beta-silicon nitride [P6_3/m, #176], substitutional Pt on the Si site / r2SCAN with HSE06 band edges / lowest value of q among the stable charge states: -4 e
indium(III) phosphide (InP), Cr at an interstitial site / r2SCAN+rVV10 with HSE06 band edges (remark: a lower state may be missing; a further charge may be stable) / lowest value of q among the stable charge states: 0.00 e
2H-molybdenum disulphide, substitutional F on the S site / DD-RSH-CAM (remark: a charge may not be stable; this method missed its lab check) / lowest value of q among the stable charge states: -1 e
ZnInGaO4 [R3m], Na on Zn's site / DFT-HSE06 (remark: a lower state may be missing; a further charge may be stable; not checked against measurements) / lowest value of q among the stable charge states: -1 e
3C-SiC [F-43m], Mn on C's site / DD-RSH-CAM (remark: a further charge may be stable; this method missed its lab check) / lowest value of q among the stable charge states: 0.00 e
monoclinic ZrO2 [P21/c], interstitial Ti / DFT-HSE06 (remark: a lower state may be missing; a charge may not be stable; this method missed its lab check) / lowest value of q among the stable charge states: -2 e
GaAl7N8 (gallium aluminum nitride) [Cm, #8], substitutional Ta on the Al site, chemically ordered alloy, 4b site, 4 N neighbors, mean bond length 1.89 Å / DFT-HSE06 (remark: a charge may not be stable) / lowest value of q among the stable charge states: -1 e
Al7BN8 [Cm], W on Al's site, an ordered alloy, on the 4b site with 4 N neighbours at a mean 1.90 Å / r2SCAN with HSE06 band edges (remark: the carriers may be the host's own; a charge may not be stable) / lowest value of q among the stable charge states: -2 e
YAl3N4 (yttrium aluminum nitride) [Cm, #8], F at an interstitial site, alloy with an ordered atomic arrangement / DFT-HSE06 (remark: a lower state may be missing; a further charge may be stable; this method missed its lab check) / lowest value of q among the stable charge states: -1 e
cubic BAs [F-43m], interstitial W / DFT-HSE06 (remark: a lower state may be missing; this method missed its lab check) / lowest value of q among the stable charge states: 0.00 e
GeSi3 [P-4m2, #115], substitutional Li on the Ge site, alloy with an ordered atomic arrangement / DFT-HSE06 (remark: a charge may not be stable; this method missed its lab check) / lowest value of q among the stable charge states: -2 e
silicon (Si), substitutional Sr / r2SCAN with HSE06 band edges / lowest value of q among the stable charge states: -1 e
sinoite (disilicon dinitride oxide), Cu at an interstitial site / DD-RSH-CAM (remark: a lower state may be missing; the carriers may be the host's own; a further charge may be stable; this method missed its lab check) / lowest value of q among the stable charge states: -1 e
2H-tungsten diselenide, substitutional Pd on the W site / DD-RSH-CAM (remark: a charge may not be stable) / lowest value of q among the stable charge states: -2 e
CaF2 [Fm-3m], interstitial Mg / DD-RSH-CAM (remark: a lower state may be missing; the guest may have taken a host atom's site; the carriers may be the host's own; a further charge may be stable; this method missed its lab check) / lowest value of q among the stable charge states: 0.00 e
CuAu-I AlGaAs2, substitutional Cl on the As site, alloy with an ordered atomic arrangement / r2SCAN with HSE06 band edges (remark: a charge may not be stable; a further charge may be stable) / lowest value of q among the stable charge states: -1 e
FeSi-type ruthenium monosilicide, substitutional I on the Si site / DD-RSH-CAM (remark: a further charge may be stable; this method missed its lab check) / lowest value of q among the stable charge states: 0.00 e
monoclinic arsenic selenide [P2_1/c, #14], substitutional Zn on the As site, site 4e (3 × Se, mean bond length 2.42 Å) / r2SCAN+rVV10 with HSE06 band edges (remark: a further charge may be stable; this method missed its lab check) / lowest value of q among the stable charge states: -1 e
2H-molybdenum ditelluride [P6_3/mmc, #194], substitutional Sb on the Mo site / DFT-HSE06 (remark: a charge may not be stable; this method missed its lab check) / lowest value of q among the stable charge states: -2 e
wurtzite cadmium selenide, substitutional N on the Se site / DFT-HSE06 (remark: a lower state may be missing; a further charge may be stable; not checked against measurements) / lowest value of q among the stable charge states: -1 e
β-gallium(III) oxide, substitutional Rh on the Ga site, 4i site, CN = 6 (O), mean d = 2.00 Å / r2SCAN with HSE06 band edges / lowest value of q among the stable charge states: 0.00 e
monoclinic hafnia, Mo at an interstitial site / DD-RSH-CAM (remark: a lower state may be missing; a further charge may be stable; this method missed its lab check) / lowest value of q among the stable charge states: 0.00 e
magnesia (MgO), substitutional Au on the Mg site / DD-RSH-CAM (remark: a further charge may be stable; a charge may not be stable; this method missed its lab check) / lowest value of q among the stable charge states: -3 e
rhombohedral BTO, substitutional B on the O site / DD-RSH-CAM (remark: the carriers may be the host's own; a charge may not be stable; a further charge may be stable) / lowest value of q among the stable charge states: -3 e
zinc(II) selenide (ZnSe), As at an interstitial site / DFT-HSE06 (remark: a lower state may be missing; a further charge may be stable; this method missed its lab check) / lowest value of q among the stable charge states: -1 e
1T-HfS2 [P-3m1], interstitial W / DFT-HSE06 (remark: a lower state may be missing; a further charge may be stable; this method missed its lab check) / lowest value of q among the stable charge states: 0.00 e
ferroelectric LiNbO3 [R3c], interstitial As / DFT-HSE06 (remark: a lower state may be missing; a further charge may be stable; this method missed its lab check) / lowest value of q among the stable charge states: -1 e
gallium(III) arsenide (GaAs), substitutional Ru on the Ga site / r2SCAN with HSE06 band edges (remark: a charge may not be stable) / lowest value of q among the stable charge states: -1 e
gallium(III) phosphide (GaP), substitutional Ru on the Ga site / DFT-HSE06 (remark: a charge may not be stable) / lowest value of q among the stable charge states: -2 e
C-type yttria, N at an interstitial site / r2SCAN with HSE06 band edges (remark: a lower state may be missing; the guest may have taken a host atom's site; a further charge may be stable) / lowest value of q among the stable charge states: -3 e
MgAl2O4 spinel [Fd-3m], interstitial As / DFT-HSE06 (remark: a lower state may be missing; the guest may have taken a host atom's site; this method missed its lab check) / lowest value of q among the stable charge states: -3 e
indium(III) arsenide (InAs), substitutional F on the As site / r2SCAN+rVV10 with HSE06 band edges (remark: a charge may not be stable; a further charge may be stable; this method missed its lab check) / lowest value of q among the stable charge states: 0.00 e